According to DFT-LDA, BrCoTe (No. 156) has a stiffness matrix element C33 of 24.88 GPa, a stiffness matrix element C44 of 6.79 GPa and a Hill-averaged Poisson ratio of 0.293. According to LDA+SOC, ordered Cs$_{0.5}$K$_{0.5}$CaBi (No. 99) has a stiffness matrix element C33 of 30.54 GPa, a stiffness matrix element C44 of 4.40 GPa, a Hill-averaged Poisson ratio of 0.317, a polycrystalline longitudinal sound velocity of 2.545 km s⁻¹, a polycrystalline transverse sound velocity of 1.319 km s⁻¹ and a θ$_{D}$ from the mean sound velocity of 128.8 K.